First-principles data

Within DFT (r2SCAN), trigonal Pb3SeTe2 [P-3m1, No. 164] is found to have a ρ of 8.015 g/cm3, an average nearest-neighbor distance ⟨d_NN⟩ of 3.186 Å, an a of 4.536 Å, a c-axis lattice parameter of 11.11 Å and an avg. NN distance at the Pb site (6 neighbors) of 3.209 Å.

trigonal CGaHfZr [P3m1, No. 156] was studied in DFT (r2SCAN), where its ρ equals 8.788 g/cm3, its average nearest-neighbor distance ⟨d_NN⟩ equals 2.445 Å, its a equals 3.306 Å, its c-axis lattice parameter equals 28.06 Å and its avg. NN distance at the Hf site (3 neighbors) equals 2.264 Å.

Within DFT (PBEsol), tetragonal Bi2CaTl2 [I4/mmm, No. 139] is found to have a ρ of 8.943 g/cm3, an average nearest-neighbor distance ⟨d_NN⟩ of 3.158 Å, an a of 4.437 Å, a c-axis lattice parameter of 16.35 Å and a closest interatomic contact involving bismuth of 3.017 Å.

cubic IrNi [Pm-3m, No. 221] was studied in DFT (r2SCAN), where its ρ equals 16.90 g/cm3, its average nearest-neighbor distance ⟨d_NN⟩ equals 2.520 Å, its a equals 2.910 Å and its avg. NN distance at the Ni site (8 neighbors) equals 2.520 Å.

Within DFT (PBEsol), rhombohedral CdGaInO4 [R3m, No. 160] is found to have a ρ of 6.692 g/cm3, an average nearest-neighbor distance ⟨d_NN⟩ of 2.040 Å, an a of 3.383 Å, a c-axis lattice parameter of 27.11 Å and an avg. NN distance at the Cd site (4 neighbors) of 2.159 Å.

rhombohedral Fe2Pd3Rh2 [R3m, No. 160] was studied in DFT (PBEsol), where its ρ equals 11.19 g/cm3, its average nearest-neighbor distance ⟨d_NN⟩ equals 2.583 Å, its a equals 2.684 Å, its c-axis lattice parameter equals 45.43 Å and its avg. NN distance at the Rh site (12 neighbors) equals 2.672 Å.

trigonal MnS2Se2W [P-3m1, No. 164] was studied in r²SCAN+rVV10, where its ρ equals 6.583 g/cm3, its average nearest-neighbor distance ⟨d_NN⟩ equals 2.444 Å, its a equals 3.348 Å, its c-axis lattice parameter equals 11.97 Å and its avg. NN distance at the Mn site (6 neighbors) equals 2.340 Å.

Within DFT (r2SCAN), LiSb3O8 [C2/m] is found to have a ρ of 5.283 g/cm3, an average nearest-neighbor distance ⟨d_NN⟩ of 1.897 Å, an a of 8.682 Å, a lattice parameter b of 5.620 Å, a c-axis lattice parameter of 6.451 Å and a β (conventional cell) of 92.60 degrees.

tetragonal Au4Mg3Nb [P4/mmm, No. 123] was studied in DFT (r2SCAN), where its ρ equals 11.38 g/cm3, its average nearest-neighbor distance ⟨d_NN⟩ equals 2.831 Å, its a equals 3.109 Å, its c-axis lattice parameter equals 14.40 Å and its avg. NN distance at the Nb site (14 neighbors) equals 3.063 Å.

Within DFT (r2SCAN), RhNiZnGa [F-43m] (+1.2% biaxial strain in the (110) plane) is found to have a ρ of 9.636 g/cm3, an average nearest-neighbor distance ⟨d_NN⟩ of 2.526 Å, a d_min(Zn–first shell) of 2.528 Å, a distance from zinc to the furthest atom in its first coordination sphere of 2.575 Å and a strain perpendicular to the (110) plane of -1.228 %.

Cs2SnClBr5 [I4mm] was studied in DFT (r2SCAN), where its ρ equals 4.195 g/cm3, its average nearest-neighbor distance ⟨d_NN⟩ equals 2.864 Å, its a equals 7.703 Å, its c-axis lattice parameter equals 10.93 Å and its avg. NN distance at the Sn site (6 neighbors) equals 2.601 Å.

hexagonal Mo3ReS8 [P-6m2, No. 187] was studied in r²SCAN+D3(BJ), where its ρ equals 5.671 g/cm3, its average nearest-neighbor distance ⟨d_NN⟩ equals 2.398 Å, its a equals 3.179 Å, its c-axis lattice parameter equals 24.44 Å and its avg. NN distance at the Mo site (6 neighbors) equals 2.403 Å.

Ta6MoW4Ni [Imm2] was studied in DFT (r2SCAN), where its ρ equals 16.64 g/cm3, its average nearest-neighbor distance ⟨d_NN⟩ equals 2.762 Å, its lattice parameter b equals 6.400 Å, its c-axis lattice parameter equals 13.60 Å and its avg. NN distance at the Ni site (8 neighbors) equals 2.779 Å.

Within DFT (r2SCAN), SbAsTe3 [P1] is found to have a ρ of 5.732 g/cm3, an average nearest-neighbor distance ⟨d_NN⟩ of 2.821 Å, an a of 8.373 Å, a lattice parameter b of 8.547 Å and a c-axis lattice parameter of 11.79 Å.

Within DFT (r2SCAN), cubic Al2CMo3 [P4132, No. 213] (+1.5% biaxial strain in the (110) plane) is found to have a ρ of 7.171 g/cm3, an average nearest-neighbor distance ⟨d_NN⟩ of 2.289 Å, a d_min(Mo–first shell) of 2.146 Å, a distance from molybdenum to the furthest atom in its first coordination sphere of 2.186 Å and a strain perpendicular to the (110) plane of -1.332 %.

Within DFT (r2SCAN), rhombohedral AgInSe2 [R-3m, No. 166] is found to have a ρ of 7.000 g/cm3, an average nearest-neighbor distance ⟨d_NN⟩ of 2.806 Å, an a of 3.965 Å, a c-axis lattice parameter of 19.90 Å and an avg. NN distance at the In site (6 neighbors) of 2.786 Å. In the lab, it shows a = 3.947, c = 19.884 Å (α-NaFeO2 type, 300 K, high-pressure phase, metastable at 1 bar). In the lab, AgInSe2 (chalcopyrite, I-42d) shows a density of 5.81 g/cm³ (X-ray).

Within DFT (r2SCAN), monoclinic BiLi5O5 [C2/m, No. 12] is found to have a ρ of 4.655 g/cm3, an average nearest-neighbor distance ⟨d_NN⟩ of 1.980 Å, an a of 9.800 Å, a lattice parameter b of 4.200 Å, a c-axis lattice parameter of 5.943 Å and a β (conventional cell) of 109.3 degrees.

triclinic Co2PdSe4 [P1, No. 1] (P1 order) was studied in DFT (r2SCAN), where its ρ equals 7.325 g/cm3, its average nearest-neighbor distance ⟨d_NN⟩ equals 2.386 Å, its a equals 6.465 Å, its lattice parameter b equals 6.630 Å and its c-axis lattice parameter equals 7.179 Å.

monoclinic C6H14S5 [C2, No. 5] (at 3 GPa) was studied in HSE06+D3, where its ρ equals 1.668 g/cm3, its average nearest-neighbor distance ⟨d_NN⟩ equals 1.202 Å and its average distance from the S site to the atoms in its nearest-neighbour shell equals 1.344 Å.

Be3Zn3Se4Te2 [P3m1] was studied in DFT (r2SCAN), where its ρ equals 5.020 g/cm3, its average nearest-neighbor distance ⟨d_NN⟩ equals 2.377 Å, its a equals 3.946 Å, its c-axis lattice parameter equals 19.48 Å and its avg. NN distance at the Be site (4 neighbors) equals 2.370 Å.

Within DFT (r2SCAN), trigonal C2CrMo2N2V [P-3m1, No. 164] is found to have a ρ of 7.688 g/cm3, an average nearest-neighbor distance ⟨d_NN⟩ of 2.091 Å, an a of 2.806 Å, a c-axis lattice parameter of 21.98 Å and an avg. NN distance at the V site (6 neighbors) of 2.091 Å.

Within DFT (r2SCAN), orthorhombic As3CsCu2Mg2 [Pmmm, No. 47] is found to have a ρ of 4.728 g/cm3, an average nearest-neighbor distance ⟨d_NN⟩ of 2.689 Å, an a of 3.927 Å, a lattice parameter b of 4.360 Å, a c-axis lattice parameter of 10.94 Å and an avg. NN distance at the Cu site (8 neighbors) of 2.756 Å.

Within hybrid DFT (HSE06), LiGaS2 [I-42d] is found to have a ρ of 2.928 g/cm3, an average nearest-neighbor distance ⟨d_NN⟩ of 2.319 Å, an a of 5.565 Å, a c-axis lattice parameter of 10.31 Å and an avg. NN distance at the Li site (4 neighbors) of 2.425 Å. Experimentally, LiGaS2 (Pna21) has a density of 2.94 g/cm³ (calculated X-ray density).

Within DFT (r2SCAN), tetragonal B7NSb6 [I-4m2, No. 119] is found to have a ρ of 5.954 g/cm3, an average nearest-neighbor distance ⟨d_NN⟩ of 2.184 Å, an a of 3.603 Å, a c-axis lattice parameter of 35.23 Å and an avg. NN distance at the Sb site (4 neighbors) of 2.239 Å.

orthorhombic Bi2CaO8Sn [Imm2, No. 44] was studied in DFT (r2SCAN), where its ρ equals 7.063 g/cm3, its average nearest-neighbor distance ⟨d_NN⟩ equals 2.085 Å, its a equals 6.989 Å, its lattice parameter b equals 7.048 Å and its c-axis lattice parameter equals 13.45 Å.

Within DFT (r2SCAN), monoclinic HgPbSeTe [P2/m, No. 10] is found to have a ρ of 8.681 g/cm3, an average nearest-neighbor distance ⟨d_NN⟩ of 2.911 Å, an a of 7.383 Å, a lattice parameter b of 4.433 Å, a c-axis lattice parameter of 7.496 Å and a β (conventional cell) of 106.7 degrees.

orthorhombic Ga2NP [Pmc21, No. 26] was studied in hybrid DFT (HSE06), where its ρ equals 4.965 g/cm3, its average nearest-neighbor distance ⟨d_NN⟩ equals 2.071 Å, its a equals 3.513 Å, its lattice parameter b equals 6.100 Å, its c-axis lattice parameter equals 5.756 Å and its avg. NN distance at the N site (4 neighbors) equals 2.005 Å.

trigonal CGe3Si3Zr [P3m1, No. 156] was studied in DFT (r2SCAN), where its ρ equals 4.245 g/cm3, its average nearest-neighbor distance ⟨d_NN⟩ equals 2.234 Å, its a equals 3.843 Å, its c-axis lattice parameter equals 12.40 Å and its avg. NN distance at the Zr site (3 neighbors) equals 2.242 Å.

Within r²SCAN+rVV10, trigonal Hf4Se5Te5W [P3m1, No. 156] is found to have a ρ of 7.937 g/cm3, an average nearest-neighbor distance ⟨d_NN⟩ of 2.710 Å, an a of 3.785 Å, a c-axis lattice parameter of 32.55 Å and an avg. NN distance at the W site (6 neighbors) of 2.689 Å.

Within r²SCAN+rVV10, monoclinic S4Se2Sn2W [C2/m, No. 12] is found to have a ρ of 5.725 g/cm3, an average nearest-neighbor distance ⟨d_NN⟩ of 2.506 Å, an a of 19.74 Å, a lattice parameter b of 3.555 Å, a c-axis lattice parameter of 5.847 Å and a β (conventional cell) of 91.08 degrees.

Within DFT (r2SCAN), orthorhombic La2SbSe [Imma, No. 74] is found to have a ρ of 6.227 g/cm3, an average nearest-neighbor distance ⟨d_NN⟩ of 3.150 Å, an a of 8.982 Å, a lattice parameter b of 12.69 Å and a c-axis lattice parameter of 8.957 Å.

orthorhombic CaMgSTe [Amm2, No. 38] was studied in DFT (PBEsol), where its ρ equals 3.593 g/cm3, its average nearest-neighbor distance ⟨d_NN⟩ equals 2.627 Å, its a equals 5.517 Å, its lattice parameter b equals 5.990 Å, its c-axis lattice parameter equals 6.266 Å and its avg. NN distance at the Ca site (6 neighbors) equals 2.962 Å.